DFT results

According to r2SCAN, YBeAl (space group P-6m2) has a net magnetic moment μ of 0.00 μB per atom. According to r2SCAN+rVV10, cubic zinc thioindate (space group Fd-3m) has a net magnetic moment μ of 0.00 μB per atom. At the r2SCAN level, Mn5RuAl3B6 (space group Amm2) shows a net magnetic moment μ of 0.00 μB per atom. According to r2SCAN+U, BaZnMoF7 (space group P21/c) (remark: the magnetic order is undecided) has a net magnetic moment μ of 0.00 μB per atom. According to r2SCAN, skutterudite Sn3Ir2Te3 has a net magnetic moment μ of 0.00 μB per atom. According to r2SCAN, SmAl2C2 (space group P63/mmc) (remark: 4f moments left out) has a net magnetic moment μ of 0.00 μB per atom. At the r2SCAN level, MnCd2In4Pb2 (space group Cmmm) shows a net magnetic moment μ of 0.00 μB per atom. According to r2SCAN+rVV10, digallium monosulfide (space group P6_3/mmc) has a net magnetic moment μ of 0.00 μB per atom. According to rev-vdW-DF2, MgSn2F6 (space group Pmn2_1) has a net magnetic moment μ of 0.00 μB per atom. According to r2SCAN, BaHo2NiO5 (space group Immm) (remark: 4f moments left out) has a net magnetic moment μ of 0.00 μB per atom. According to r2SCAN+rVV10, dialuminum trisulfide (space group Cc) has a net magnetic moment μ of 0.00 μB per atom. According to PBEsol, Sc3S4 (space group Cmmm) has a net magnetic moment μ of 0.00 μB per atom. According to r2SCAN+U, Ba4Cu3O7 (space group Cmmm) has a net magnetic moment μ of 0.01 μB per atom. At the r2SCAN level, tungsten diboride (space group Pmmn) shows a net magnetic moment μ of 0.00 μB per atom. At the r2SCAN level, Li2BeNb4O8 (space group R-3m) shows a net magnetic moment μ of 0.00 μB per atom. According to r2SCAN, Al4SiC2 (space group Fd-3m) has a net magnetic moment μ of 0.00 μB per atom. According to rev-vdW-DF2, BaZnSbP (space group P4/nmm) has a net magnetic moment μ of 0.00 μB per atom. According to r2SCAN, Ag2Hg2GaAsSe6 (space group Cm) has a net magnetic moment μ of 0.00 μB per atom. At the r2SCAN+rVV10 level, RhH3 (space group C2/m) shows a net magnetic moment μ of 0.00 μB per atom. According to r2SCAN, BaY4Si3O13 (space group P6_3) has a net magnetic moment μ of 0.00 μB per atom. At the r2SCAN level, Cu6Mn2S5 (space group Cc) shows a net magnetic moment μ of 0.00 μB per atom. According to r2SCAN, HfZrOsPdSb2 (space group Pmm2) has a net magnetic moment μ of 0.00 μB per atom. At the r2SCAN+rVV10 level, Lu3Cu3Sb4 (space group I-43d) shows a net magnetic moment μ of 0.00 μB per atom. At the r2SCAN level, NiPd3Si4 (space group P2_1/m) shows a net magnetic moment μ of 0.00 μB per atom.